Simulation summary

Cl-terminated Si(001)-(2×1), band of the antisymmetric deformation of GeH3 bonded to Ge (2 modes per cell) at the reacting site after the step GeH4(g) + Cl* → GeH3* + HCl(g) (at a surface Ge atom next to Si), simulation cell of 2.4 nm² by r²SCAN+rVV10 (remark: not checked against measurements; this method's intensities are noisy on Si and Ge, and weak ones by twofold or more; the product may have lower forms) → surface-normal component of the infrared intensity per cell 0.2 km/mol
amorphous SiO2 with 4.1 OH/nm², band of the bend of OH bonded to Si (mixed with the rock of CH3 bonded to N; the higher in wavenumber of 2 such; one mode per cell) at the reacting site after the step O-H* + SiMe3(NMe2) → O-SiMe2(NMe2)* + CH4, simulation cell of 1.5 nm² by r²SCAN+rVV10 (remark: not checked against measurements; one small patch, and a learned potential made the glass; noisy force constants; the product may have lower forms) → surface-normal component of the infrared intensity per cell 17 km/mol